Simulation summary

3C-carborundum, Cl_C center, defect charge of +3 | PBEsol (partly with r2SCAN force constants) + T-matrix (remark: not checked against measurements; the defect's scattering is probably a little low; a charged defect's resonance can depend on the cell's size; from a small supercell, whose images affect the defect strongly) | lowest resonant phonon-scattering frequency (sharp or broad, from the scattering phase shifts) 6.5 THz
carbon [No. 227], Mg_i center, defect charge of +2 | PBEsol (partly with r2SCAN force constants) + T-matrix (remark: not checked against measurements; from a small supercell, whose images affect the defect strongly) | lowest resonant phonon-scattering frequency (sharp or broad, from the scattering phase shifts) 11 THz
zinc telluride, C_Te center, defect charge of -2 | PBEsol (partly with r2SCAN force constants) + T-matrix (remark: not checked against measurements; the defect's scattering is probably a little low; a charged defect's resonance can depend on the cell's size) | lowest resonant phonon-scattering frequency (sharp or broad, from the scattering phase shifts) 2.3 THz
beta-trisilicon tetranitride, substitutional vanadium on the Si site, q = -1, 2 unpaired spins | PBEsol (partly with r2SCAN force constants) + T-matrix (remark: not checked against measurements; the defect's scattering is probably a little low; a charged defect's resonance can depend on the cell's size; leaves out scattering by the defect's spin or reorientation; this method makes the pure crystal's conductivity far too high) | lowest resonant phonon-scattering frequency (sharp or broad, from the scattering phase shifts) 4.3 THz
wurtzite ZnO [P63mc], Bi on Zn's site, charge +1 | r2SCAN + T-matrix (remark: not checked against measurements; the defect's scattering is probably a little low; a charged defect's resonance can depend on the cell's size) | lowest resonant phonon-scattering frequency (sharp or broad, from the scattering phase shifts) 1.4 THz
bixbyite indium sesquioxide, Mg_In center, In position of site symmetry C2, defect charge -1 | HSE06 (partly with r2SCAN force constants) + T-matrix (remark: not checked against measurements; the defect's scattering is probably a little low; a charged defect's resonance can depend on the cell's size) | lowest resonant phonon-scattering frequency (sharp or broad, from the scattering phase shifts) 4.0 THz
aluminium arsenide, Si_i center, defect charge of +2 | PBEsol (partly with r2SCAN force constants) + T-matrix (remark: not checked against measurements; the defect's scattering is probably a little low; a charged defect's resonance can depend on the cell's size) | lowest resonant phonon-scattering frequency (sharp or broad, from the scattering phase shifts) 1.8 THz
gallium(III) arsenide, Na_i center, defect charge of +1 | r2SCAN + T-matrix (remark: not checked against measurements; the defect's scattering is probably a little low; a charged defect's resonance can depend on the cell's size) | lowest resonant phonon-scattering frequency (sharp or broad, from the scattering phase shifts) 3.6 THz
β-gallia [No. 12], Fe_i center, q = +3, 5 unpaired spins | PBEsol (partly with r2SCAN force constants) + T-matrix (remark: not checked against measurements; the defect's scattering is probably a little low; a charged defect's resonance can depend on the cell's size; leaves out scattering by the defect's spin or reorientation; rough, as a distortion around the defect is nearly unstable) | lowest resonant phonon-scattering frequency (sharp or broad, from the scattering phase shifts) 1.9 THz
argutite (germanium oxide), Al_i center, defect charge of +3 | r2SCAN + T-matrix (remark: not checked against measurements; the defect's scattering is probably a little low; a charged defect's resonance can depend on the cell's size) | lowest resonant phonon-scattering frequency (sharp or broad, from the scattering phase shifts) 3.8 THz
cadmium(II) telluride, Zn_Cd center, uncharged | HSE06 (partly with r2SCAN force constants) + T-matrix (remark: not checked against measurements; a lower structure may have been missed; this charge state may not be the stable one) | lowest resonant phonon-scattering frequency (sharp or broad, from the scattering phase shifts) 1.7 THz
gallium(III) phosphide, O_i center, uncharged | r2SCAN + T-matrix (remark: not checked against measurements; rough, as an atom is too loosely held to be harmonic) | lowest resonant phonon-scattering frequency (sharp or broad, from the scattering phase shifts) 1.1 THz